Computed values

bare AlN(10-10), F atom (in F3S; bonded to S; one of 3 alike) of reacted SF6 (split into F3S (on N) and 3 × F (on Al)), coverage 1.08 per nm²; PBEsol ΔSCF on r2SCAN+rVV10 geometries (remark: its lab check passed, but had no case like this; other products may be lower; less sure, as electrons probably drifted into a level that the hole pulls down); F 1s core-level binding energy (CLBE, from the surface's pre-adsorption vacuum level, aligned to one measured peak): 694.03 eV
amorphous In-Ga-Zn oxide (In:Ga:Zn = 1:2:1), 15 non-hydroxyl O atoms (those within 4 Å of the defect) at interstitial H (charge -1; as a hydroxyl; nearest metals Zn at 2.5 Å, Zn at 2.5 Å, Zn at 2.5 Å, Ga at 3.2 Å and Ga at 3.2 Å); r²SCAN (remark: not checked against measurements; a learned potential made the glass; metals trap two of the electrons, and in HSE06 such forms are almost never as stable as charge +1; includes a lasting rearrangement of the glass; without the cell's charged background, about 0.2 eV higher per unit of positive charge); mean initial-state O 1s core-level shift (CLS) in binding energy vs. the same atoms without the defect: 0.14 eV
the reaction Ti(CH3)2Cp2* → Ti(cyclo[CCHCHCHCH])(CH3)2(Cp)* + H* on Al-terminated Al3Ti(110); r2SCAN+rVV10//rev-vdW-DF2 (remark: this method puts whole depositions too far uphill); energy change of the surface reaction, each species adsorbed on its own: 0.03 eV
hydrogen-terminated Si(001)-2×1 surface, reaction SnCl4(g) + H* → SnCl3* + HCl(g) (exchange with a surface group; the two bonds swap partners) at a surface Si atom, 2.36 nm² cell; transition-state theory on HSE06-D3(BJ)//r2SCAN+rVV10 (remark: not checked against measurements; a higher saddle may lie on the way; other bonds change too); common logarithm of the rate constant in s⁻¹ for the adsorbed reactant to cross the barrier at 800 °C: 8.2; common logarithm of the rate constant in s⁻¹ for the adsorbed reactant to cross the barrier at 1000 °C: 9.0
Ta(110) with a terrace Cl coverage of 0.8 nm⁻², etch step *TaCl3 + *Cl → TaCl4(g) (the Ta is an adatom, and takes Cl from the terrace), 1.23 nm² cell; r2SCAN+rVV10 (remark: its electronic state is in doubt); Bader charge of the reacting Cl at the TS: -0.73 e
the gas-phase dissociation AlCpH2 → AlCpH + H; B2GP-PLYP-D3(BJ)//ωB97X-D3(BJ) (remark: not checked against measurements); energy required to break the bond at T = 0 K: 3.27 eV
[Ti(OH)3(H2O)3](aq), octahedral, doublet; ωB97M-V/SMD//B3LYP-D4 with no outer waters; net atomic charge of titanium from intrinsic atomic orbitals: 1.34 e; IAO charge per coordinated H2O (avg.): 0.13 e; IAO group charge averaged over the hydroxide ligands: -0.58 e; partial charge on the most positive H atom from intrinsic atomic orbital analysis: 0.434 e; spin population ρ_s(Ti): 0.99
gas-phase dissociative ionization e⁻ + SnMe3(NH2) → SnMe2(NH2) + CH3⁺ + 2 e⁻; ωB97M-V//ωB97X-D3(BJ) (remark: not checked against measurements); thermodynamic threshold energy at 0 K: 12.61 eV